- BeMoO3 (space group P21): r²SCAN formation energy -2.42 eV per atom
- FS4Ti3 (space group P21/c): r²SCAN+rVV10 formation energy -1.89 eV per atom
- Mg3NTe2 (space group P4/nmm): r²SCAN+rVV10 formation energy -0.89 eV per atom
- Co2SiTi (space group Fm-3m): r²SCAN bulk modulus 218 GPa
- MoNaO6Re2 (space group P-1): r²SCAN volume 11.7 Å³ per atom
- C2Ca (space group P42/mnm): r²SCAN calculated band gap 0.00 eV
- PSbV (space group Pmm2): r²SCAN+rVV10 formation energy -0.57 eV per atom
- AsGaSe (space group Pm): diffusion Monte Carlo on cohesion (with LDA's fixed nodes) cohesive energy by diffusion Monte Carlo 3.24 eV per atom
- GaNbO2 (space group R3m): r²SCAN magnetic moment 0.00 μB per atom
- Ce2Fe3Ni (space group R-3m): r²SCAN+rVV10 formation energy -0.01 eV per atom
- Ni2O5W (space group P-1): r²SCAN+rVV10 volume 10.3 Å³ per atom
- AlInTe3 (space group Cc): r²SCAN+rVV10 magnetic moment 0.00 μB per atom
- CuCrS2 (space group R3m): r²SCAN shear modulus 47 GPa, Young's modulus 123 GPa
- CaNbO3 (space group Pnma), (001) surface: r²SCAN surface energy 1.34 J/m²
- AlFeTi (space group I4mm): r²SCAN magnetic moment 0.00 μB per atom
- FeLaO6PbSr (space group P21): r²SCAN+U formation energy -2.40 eV per atom
- H6K2MnNa (space group Fm-3m): r²SCAN (remark: the magnetic order is undecided) magnetic moment 0.20 μB per atom
- CoRh2 (space group R-3m): r²SCAN shear modulus 122 GPa, Young's modulus 315 GPa
- Co2Fe6O20P3V (space group Pm): r²SCAN+U bulk modulus 139 GPa
- Al3Si (space group P21/m), nonmagnetic calculation: r²SCAN volume 17.9 Å³ per atom
- Al5Be20Mn3Ni2 (space group Imm2): r²SCAN volume 9.2 Å³ per atom
- AcAuSn (space group F-43m): r²SCAN shear modulus 19 GPa, Young's modulus 51 GPa
- Co4Ni4Zn (space group I4/mmm): r²SCAN formation energy 0.00 eV per atom
- BiNbSbSe6 (space group P1): r²SCAN+rVV10 volume 26.0 Å³ per atom